Computed values

Crystal & Space group & System & Functional & Remark & Result \\
\hline
BaMnGe2 & I4/mmm & - & PET-OMat-S (machine-learned potential) & - & volume 24.6 Å³ per atom \\
NdMn$_6$Ge$_6$ & P6/mmm & - & PBE & 4f levels left out & calculated gap between filled and empty bands at the mesh's k-points, which can be wider than the band gap (0 if under 0.1 eV) 0.00 eV \\
K$_4$AgAuBi$_2$ & C2/m & +1% biaxial strain in the (100) plane, other dimensions held & PBE & - & electron effective mass 0.19 electron masses \\
TcO$_3$ & Pm-3m & - & r2SCAN+SOC & - & bulk modulus 236 GPa \\
Ta2O5 & Pmmn & -2.25% uniaxial strain along [010], other dimensions held & PBE & - & mean distance to the nearest neighbour 1.895 Å; shortest distance from O to its first shell of neighbours 1.848 Å; longest distance from O to its first shell of neighbours 2.177 Å \\
LiNiGeO4 & Cmcm & - & PBE+U & - & volume 10.5 Å³ per atom \\
YAlO$_3$ & R-3c & +1.5% biaxial strain in the (0001) plane, other dimensions held & PBE0@PBE & - & calculated band gap 7.62 eV \\
WMo3Se3S3Te2 & Pm & +3% biaxial strain in the (001) plane & HSE06@PBE & - & calculated band gap 0.64 eV \\